Calculated properties

Compound  Space group  Case  Functional  Remark  Result
gaseous SiF2(OSiH3)⁻  -  singlet, anion of: difluoro(siloxo)silicon  ωB97X-D3(BJ)  -  Hirshfeld charge on the central silicon 0.00 e; minimum Hirshfeld atomic charge q(F) -0.30 e; most positive stockholder (Hirshfeld) charge of any F atom -0.28 e; Hirshfeld charge on the siloxo ligand -0.42 e
solid Cu(C7H10)(tfac) (C7H10 has SMILES C=C(C)C#CCC)  -  molecular crystal, space group P-1, 2 formula units per primitive cell  rev-vdW-DF2  this method missed its lab check on differences between like compounds; probably too high, as the crystal has no thermal expansion or disorder  molar entropy of sublimation at T = 298 K and p = 1 bar 251 J/(mol K)
gaseous VO(OH)3  -  name: trihydroxooxovanadium  ωB97M-V//ωB97X-D3(BJ)  -  positive-ion energy change on relaxing from the neutral's geometry -0.45 eV; anion energy change on optimisation from the neutral molecule's geometry -0.95 eV
amorphous SiO2 after drying (1.4 free OH/nm², with strained, exposed Si)  -  band of the Si-O stretch of OH bonded to Si (mixed with the motion of the slab's own bonds; one mode per cell) at the reacting site before the step O-H* + HfCl4 → O-HfCl3* + HCl, simulation cell of 1.5 nm²  r2SCAN+rVV10  not checked against measurements; one small patch, and a learned potential made the glass  IR band intensity per simulation cell (electric field along the surface normal) 18 km/mol
diamond cubic Si  Fd-3m  As on Si's site next to Pt on Si's site, charge -1, spin 1, about C3v symmetry, nucleus: Si with 4 Si at 2.36 to 2.37 Å, 3.8 Å from the atom with the most spin, mean of 6 alike  DD-PBE0 on HSE06 geometries  the ground state is unsure; sensitive to the k-mesh  local spin population from Voronoi analysis 0.046 electrons
single Re adatom on a free-standing pristine InSe monolayer  -  -  r2SCAN+rVV10  not checked against measurements; may not be converged  energy barrier for passing through the monolayer from its lowest-energy site 3.25 eV
CHF3/C54-TiSi2(001) adsorption system with a bare substrate  -  non-dissociative adsorption, θ = 0.64 nm⁻²  rev-vdW-DF2  the thin slab distorts; the surface is metastable, as it has a lower form  shortest F-Ti bond length between adsorbate and surface 2.33 Å
gaseous TaO2F  -  name: fluorodioxotantalum  ωB97X-D3(BJ)  -  harmonic vibrational frequency of mode 1 of 6 (ascending order) 174 cm^-1; harmonic vibrational frequency of mode 2 of 6 (ascending order) 225 cm^-1; harmonic vibrational frequency of mode 3 of 6 (ascending order) 332 cm^-1; harmonic vibrational frequency of mode 4 of 6 (ascending order) 655 cm^-1; harmonic vibrational frequency of mode 5 of 6 (ascending order) 963 cm^-1; harmonic vibrational frequency of mode 6 of 6 (ascending order) 1031 cm^-1
gas-phase reaction Rh(hfac)(CO)2 → Rh(hfac)(CO) + CO  -  hfac: hexafluoroacetylacetonate  RPBE//PBE0-D3(BJ)  not checked against measurements  enthalpy of reaction at 298 K 203.0 kJ mol⁻¹
surface reaction CCHCHCHCCHCHC_ads → CHCHCHC_ads + CCHCHC_ads on Rh(111) with an O precoverage of 6.0 × 10¹⁴ atoms/cm²  -  A = 1.01 nm²  rev-vdW-DF2  the layer rearranges into a higher form than its reference, and a lower one may exist  breaking C–C bond length in the transition state 2.08 Å; magnitude of the TS imaginary frequency with the slab atoms held fixed 248 cm^-1; net Bader charge on the adsorbate in the activated complex -0.65 e
CH3N(C)CH2/W(110) adsorption system  -  -  RPBE//rev-vdW-DF2  the same calculation in rev-vdW-DF2 missed its lab check  E_f [CH4(g)/NH3(g)/H2(g) reference] 3.49 eV
monoclinic HfO2  P21/c  N–H defect pair (N_O–H_i), charge 0, on the O site with 3 Hf at 2.04 to 2.14 Å, atom: O with 4 Hf at 2.12 to 2.28 Å and 1 N at 2.58 Å, 2.6 Å from the defect  r²SCAN  -  O Bader charge q (ground state) -1.36 e; Δq_Bader(O) relative to the pristine bulk -0.01 e
adsorbed Al(CH3)3 on Ru(0001) with preadsorbed CH3 at 5.9 per nm²  -  A = 1.02 nm²  rev-vdW-DF2  the layer rearranges into a higher form than its reference, and a lower one may exist  Bader charge on the adsorbate (net) 0.34 e; change in work function due to adsorption 0.27 eV; maximum harmonic vibrational wavenumber of the adsorbate 3004 cm^-1
SiO2/GaN (polar faces)  -  Ga atom (bonded to 1 H at 1.54 Å and 3 O at 1.87 to 1.92 Å; bonded to the added H; 2.2 Å into the amorphous SiO2 from the interface at the N face (000-1) of GaN) at interstitial H (charge -1; 3.7 Å into the amorphous SiO2 from the interface at the N face (000-1) of GaN) in a stack  r2SCAN ΔSCF on HSE06 geometries  atoms' shifts narrowly missed their lab check; one small model of the interface; not converged with the cell's size  Ga 2p CLS vs. the same atom with the defect absent -1.11 eV
low-density a-InGaZnO4 (ρ = 4.75 g/cm³)  -  hydroxyl's O at interstitial H (charge +1)  r2SCAN ΔSCF  a learned potential made the glass; some sites aren't minima in HSE06; some sites include a lasting rearrangement of the glass  O 1s XPS BE shift variability between sites (1 SD, n = 32) 0.32 eV
reaction HCl* + O* → OH* + Cl* on Mo/Si-terminated tetragonal MoSi2(110)  -  -  rev-vdW-DF2  not checked against measurements  reaction energy for separately adsorbed reactants and products -0.79 eV